{"compound": "CoNiSi4", "space_group": "Pmmn", "system": "-1.5% biaxial strain in the (100) plane", "method": "PBEsol", "density of electronic states g(E) within roughly 0.4 eV on either side of the Fermi level [states/eV per atom]": 0.191, "E_strain [meV atom⁻¹]": 6.089, "average in-plane normal stress (+ tensile, − compressive) [GPa]": -5.310}
{"compound": "CaPdGa", "space_group": "P21/c", "system": "+3% biaxial strain in the (100) plane", "method": "r2SCAN", "density of electronic states g(E) within roughly 0.4 eV on either side of the Fermi level [states/eV per atom]": 0.381, "E_strain [meV atom⁻¹]": 8.233, "average in-plane normal stress (+ tensile, − compressive) [GPa]": 2.024}
{"compound": "NiScNO", "space_group": "Pmmm", "method": "PBEsol", "density of electronic states g(E) within roughly 0.4 eV on either side of the Fermi level [states/eV per atom]": 0.341, "max. atomic spin moment ms [Bohr magnetons]": 1.110}
{"compound": "FeY₂C", "space_group": "Immm", "system": "without spin polarization", "method": "GAM", "density of electronic states g(E) within roughly 0.4 eV on either side of the Fermi level [states/eV per atom]": 1.053, "E − EFM (reference started ferromagnetic) [meV per Fe atom]": 342.4}
{"compound": "PtF3", "space_group": "P321", "method": "LAK", "density of electronic states g(E) within roughly 0.4 eV on either side of the Fermi level [states/eV per atom]": 0.357}
{"compound": "TaMg₃O₄", "space_group": "Cmmm", "system": "fixed Mg₃VO₄ cell", "method": "r2SCAN", "density of electronic states g(E) within roughly 0.4 eV on either side of the Fermi level [states/eV per atom]": 0.291, "VRH shear modulus G [GPa]": 111.2, "VRH-averaged elastic modulus E [GPa]": 285.4, "Poisson's ratio (Hill)": 0.282, "isotropic aggregate VP [km/s]": 7.241, "polycrystalline shear wave velocity [km/s]": 3.987}
{"compound": "Ta₂PdO₆", "space_group": "P4₂/mnm", "system": "fixed NiTa₂O₆ cell", "method": "PBEsol", "remark": "doubtful: a missing or small moment may come from starting with too little spin, or none", "density of electronic states g(E) within roughly 0.4 eV on either side of the Fermi level [states/eV per atom]": 0.445}
{"compound": "CoZrSi", "space_group": "Pnma", "method": "r2SCAN", "density of electronic states g(E) within roughly 0.4 eV on either side of the Fermi level [states/eV per atom]": 0.655}
{"compound": "GaFe₂AgTe₄", "space_group": "Fmm2", "method": "BEEF-vdW", "remark": "not the ground state", "density of electronic states g(E) within roughly 0.4 eV on either side of the Fermi level [states/eV per atom]": 0.874, "spin polarization around the Fermi energy [%]": -44.40, "max. atomic spin moment ms [Bohr magnetons]": 2.863}
{"compound": "Co₂ZrGe₃", "space_group": "I4/mmm", "method": "vdW-DF-cx", "density of electronic states g(E) within roughly 0.4 eV on either side of the Fermi level [states/eV per atom]": 0.641}
{"compound": "Pt₂Ti₂Se₅Te₃", "space_group": "Pm", "method": "r²SCAN+rVV10", "density of electronic states g(E) within roughly 0.4 eV on either side of the Fermi level [states/eV per atom]": 0.256}
{"compound": "PdNiCo₁₀Mn₈", "space_group": "I4/mmm", "system": "ε_biax = +2.4% in the (001) plane", "method": "PBEsol", "density of electronic states g(E) within roughly 0.4 eV on either side of the Fermi level [states/eV per atom]": 1.186, "spin polarization around the Fermi energy [%]": 21.52, "max. atomic spin moment ms [Bohr magnetons]": 2.736, "E_strain [meV atom⁻¹]": 10.14, "average in-plane normal stress (+ tensile, − compressive) [GPa]": 5.945}